{"compound": "OH-terminated amorphous Ta2O5 (4.7 OH nm⁻²)", "system": "reaction Ru(EtCp)(dmpd) → Ru(EtCp)* + dmpd* (Ru(EtCp)(dmpd) = (2,4-dimethylpentadienyl)(ethylcyclopentadienyl)ruthenium), 1.27 nm² supercell", "method": "optB88-vdW//r²SCAN+rVV10", "remark": "not checked against measurements; one patch of a glass that a learned potential made; the slab has a lower form", "reaction energy (from the separated reactants to the adsorbed products) [eV]": 1.12}